Computed values

ScAl7N8 (Cm), Mn on Al's site, an ordered alloy, on the 2a site with 4 N neighbours at a mean 1.91 Å; r2SCAN; unpaired-electron count n_unp at a net charge of +2 2; unpaired-electron count n_unp at a net charge of +1 3; unpaired-electron count n_unp at a net charge of 0 4; unpaired-electron count n_unp at a net charge of -1 5; on-site magnetic moment of Mn in the +2 charge state, integrated over the PAW sphere 1.96 Bohr magnetons; on-site magnetic moment of Mn in the +1 charge state, integrated over the PAW sphere 2.82 Bohr magnetons